| compound | space group | functional | remark | ω_max(Γ) [1/cm] |
|---|---|---|---|---|
| Si2GeSn | P-4m2 | DFT-PBEsol | without LO-TO splitting | 371 |